Computed values

1. bare monoclinic-phase ZrO2 (001) substrate, C atom (in C2H5O; bonded to 2 H, O and C) of reacted EtOH (split into C2H5O (on Zr) and H (on O)), adsorbate coverage of 0.93 per nm²: r2SCAN on r2SCAN+rVV10 geometries (remark: the surface is metastable, as it has a lower form; other products may be lower) C Bader charge (ground state) 0.53 e, Q_Bader of C (final state, incl. core-hole charge) -0.55 e, gain in QTAIM electron population of the adsorbate due to the core hole (exaggerates the charge transfer) 0.18
2. amorphous HfO2 surface with OH at an areal density of 6.7 nm⁻², C atom (in C12H33HfN4; bonded to 2 H, N and C; C-N 1.48 Å, C-C 1.51 Å) of reacted Hf(NEtMe)4 (turned into C12H33HfN4 (with H from the slab, on O)), adsorbate coverage of 0.42 per nm²: r2SCAN on r2SCAN+rVV10 geometries (remark: one small patch, and a learned potential made the glass; other products may be lower) C Bader charge (ground state) 0.40 e, Q_Bader of C (final state, incl. core-hole charge) -0.76 e, gain in QTAIM electron population of the adsorbate due to the core hole (exaggerates the charge transfer) 0.06